bromellite (BeO), substitutional rhodium on the beryllium site (RhBe)
functional: DD-RSH-CAM
dNN(Rh–O) at q = +3: 1.78 Å
Rh dopant offset from the lattice site at q = +3: 0.27 Å
dNN(Rh–O) at q = +2: 1.85 Å
Rh dopant offset from the lattice site at q = +2: 0.28 Å
dNN(Rh–O) at q = +1: 1.94 Å
Rh dopant offset from the lattice site at q = +1: 0.21 Å

hexagonal GeO2, substitutional rhodium on the germanium site (RhGe)
functional: r²SCAN
dNN(Rh–O) at q = +2: 1.68 Å
Rh dopant offset from the lattice site at q = +2: 0.30 Å
dNN(Rh–O) at q = +1: 1.80 Å
Rh dopant offset from the lattice site at q = +1: 0.35 Å
dNN(Rh–O) at q = 0: 1.88 Å
Rh dopant offset from the lattice site at q = 0: 0.49 Å

cubic SrTiO3, substitutional rhodium on the strontium site (RhSr)
functional: HSE
dNN(Rh–O) at q = +3: 1.90 Å
Rh dopant offset from the lattice site at q = +3: 0.97 Å
dNN(Rh–O) at q = +2: 1.89 Å
Rh dopant offset from the lattice site at q = +2: 1.06 Å
dNN(Rh–O) at q = +1: 1.90 Å
Rh dopant offset from the lattice site at q = +1: 1.04 Å